crystal & symmetry & system & theory & remark & result & lab value \\
\hline
In4TlI2Br3 & Imm2, No. 44 & - & DFT-PBEsol & doubtful & CBM effective mass 0.24 m₀ & - \\
Sr2Pd2SbAs & C2/m & - & PET-OMAD-S (machine-learned potential) & - & volume per atom 24.9 Å³ per atom & - \\
GaTaP & P4/nmm, No. 129 & lattice parameters set to TaSiP values & DFT-PBEsol & without LO-TO splitting & highest Γ-point phonon frequency 360 1/cm & - \\
Zn2YGe & P4/mmm, No. 123 & +0.8% isotropic strain within the (001) plane & DFT (r2SCAN) & - & a-axis lattice constant 4.154 Å; c-axis lattice parameter 4.367 Å; theoretical density 6.442 g/cm3; mean nearest-neighbour (NN) spacing 2.937 Å; shortest Ge–neighbor distance in the first coordination shell 2.937 Å; longest Ge bond length in the first coordination shell 3.013 Å & - \\
InGa2NSb2 & Imm2, No. 44 & - & hybrid DFT (HSE06) & - & DOS near EF (about ±0.2 eV) 0.034 states/eV per atom; GH 38.17 GPa; Hill-averaged Young's modulus 96.89 GPa; polycrystalline Poisson's ratio ν (Hill average) 0.269; longitudinal sound speed in the polycrystalline material 4.468 km s⁻¹; polycrystalline shear wave velocity 2.511 km s⁻¹ & - \\
Cu3Au-type Ni3Mn & - & uniaxial strain ε = +1% along [001] & DFT (LDA) & - & magnetic moment per atom 1.07 μB per atom & unstrained Ni3Mn (Cu3Au(L1_2) type, ordered, Pm-3m): saturation moment per atom = 1.1 μB (extrapolated to 0 K, highest reported value) \\
Al2In2As3P & R3m, No. 160 & - & hybrid DFT (HSE06) & - & calculated minimum vertical band gap 1.482 eV & - \\
AlInB2P4 & Pmm2, No. 25 & at 7.5 GPa & DFT (LDA) & doubtful: the gap is so narrow that the bands may be crossed or inverted & calculated minimum vertical band gap 0.156 eV & - \\
ordered ScSi0.5Ge0.5 & Amm2, No. 38 & - & hybrid DFT (HSE06) & - & DOS near EF (about ±0.2 eV) 0.389 states/eV per atom; average band velocity magnitude at EF 5.755 10⁵ m/s; GH 72.29 GPa; Hill-averaged Young's modulus 176.1 GPa; polycrystalline Poisson's ratio ν (Hill average) 0.218; longitudinal sound speed in the polycrystalline material 6.838 km s⁻¹ & - \\
In3AlN2PAs & P1, No. 1 & uniaxial strain ε = -1% along [001] & hybrid DFT (HSE06) & - & calculated minimum vertical band gap 1.016 eV; energy difference ΔE with respect to the unstrained lattice 0.746 meV/atom; uniaxial tensile stress (negative in compression) -1.256 GPa & - \\
Hg3Cd2S3Se2 & Imm2, No. 44 & - & hybrid DFT (HSE06) & - & calculated minimum vertical band gap 0.728 eV & - \\
NaAuC2 & C2/m & - & DFT-PBEsol & doubtful & total (electronic + ionic) dielectric constant 8.3 & - \\
Nb3W5 & P4/mmm & - & hybrid DFT (HSE06) & - & E_form -0.06 eV atom⁻¹ & - \\
Zn2ScLa & Fm-3m, No. 225 & - & TPSS & - & E_form -0.26 eV atom⁻¹ & - \\
Al2In4NSb5 & Pm, No. 6 & - & hybrid DFT (HSE06) & - & DOS near EF (about ±0.4 eV) 0.102 states/eV per atom & - \\
ZnCdSSe & P3m1, No. 156 & -0.8% isotropic strain within the (0001) plane & DFT (r2SCAN) & - & lowest Γ-point phonon frequency excluding acoustic modes (imaginary reported as negative) 25.56 1/cm & - \\
In4MgAgLa & P4/mmm, No. 123 & - & hybrid DFT (HSE06) & - & lowest Γ-point phonon frequency excluding acoustic modes (imaginary reported as negative) 58.03 1/cm & - \\
ZnCdMgSe2S & C2, No. 5 & - & DFT (LDA) & - & calculated band gap 1.28 eV & - \\
V2YLaO8 & I-4m2, No. 119 & - & DFT-PBEsol & - & bulk modulus B0 125 GPa & - \\
C15b Laves phase Cu4SnMg & - & - & DFT (LDA) & - & E_form -0.15 eV atom⁻¹ & - \\
LuY2Mg3 & P4/mmm, No. 123 & - & MACE-MPA-0 (machine-learned potential) & - & E_form -0.09 eV atom⁻¹ & - \\
AuTi3N & Pm-3m, No. 221 & +1% isotropic strain within the (001) plane & HISS & - & volume per atom 13.8 Å³ per atom & - \\
Ni2Ir3La & P6/mmm, No. 191 & - & MS-PBEl & - & E_form -0.40 eV atom⁻¹ & - \\
AuSrBaSb & F-43m, No. 216 & - & DD-r²SCANH & - & calculated minimum vertical band gap 1.418 eV & - \\
Rb2SCl4IBr & I4mm, No. 107 & - & r²SCAN+SOC & - & calculated minimum vertical band gap 1.716 eV & - \\
ScGe2TaO8 & I-4 & - & r²SCAN+D3(BJ)-ATM & - & E_form -2.64 eV atom⁻¹ & - \\
CdZn3Be2Te6 & P1, No. 1 & - & DFT-PBEsol & - & volume per atom 26.7 Å³ per atom & - \\
Ga2O3 & R-3 & at 3 GPa & B1WC & - & calculated minimum vertical band gap 4.718 eV & Ga2O3 (β, C2/m) at ambient pressure: smallest direct gap = 4.9 eV (ARPES) \\
BaSr2Ca3Mg6 & C2/m & - & DFT-PBEsol & - & bulk modulus B0 22 GPa & - \\
Ti2NbC2Si & P63mc & - & DFT (r2SCAN) & - & ρab (phonon-limited, 300 K) 15.13 micro-ohm cm; phonon-induced electrical resistivity in the c direction at 300 K 29.79 micro-ohm cm; electron-phonon coupling constant λ 0.299; average distance an electron travels between collisions at 300 K 10.23 nm & - \\
ordered Mg0.75Hg0.25S & Cmmm, No. 65 & - & DFT-PBEsol & - & volume per atom 18.3 Å³ per atom & - \\
AlRb2F6 & P-3m1, No. 164 & - & hybrid DFT (HSE06) & without LO-TO splitting & highest Γ-point phonon frequency 558 1/cm & - \\